First-principles data

formula	symmetry	case	functional	remark	result	experiment
Al2C2Mo3Nb	P3m1	neutral carbon vacancy defect (next to 6 Mo), 32 atoms per supercell, pure elements as reference	DFT (r2SCAN)	-	energy of formation 0.35 eV	-
(101)-oriented Bi2CuTi4 surface	I4/mcm	6.5 Å thin film	hybrid DFT (HSE06)	doubtful: it includes the strain energy of another functional's geometry	surface energy 1.42 J/m²	-
Cu3Ir2	R-3m	-	r2SCAN+SOC	-	calculated energy band gap 0.00 eV	-
Zr2GaN	R3m	-	DFT (LDA)	-	average DOS within approximately ±0.4 eV of the Fermi level 0.388 states/eV per atom	-
(010)-oriented Mo8NbW3 surface	Cmmm	9.4 Å thin film	DFT (r2SCAN)	-	calculated energy band gap 0.00 eV	-
P2Ru2Sr	I4/mmm	neutral boron interstitial defect, 25-atom simulation cell	DFT (r2SCAN)	-	average DOS within approximately ±0.4 eV of the Fermi level 0.325 states/eV per atom	-
(110)-oriented CuY3Zn2 surface	P4/mmm	9.8 Å thin film	WC	doubtful: it includes the strain energy of another functional's geometry	surface energy 1.36 J/m²	-
FeO3Sr2	Immm	-	hybrid DFT (HSE06)	-	highest spin magnetic moment among all atomic sites 3.533 Bohr magnetons	FeO3Sr2 (phase not stated): ordered moment 3.1 μB (for Fe)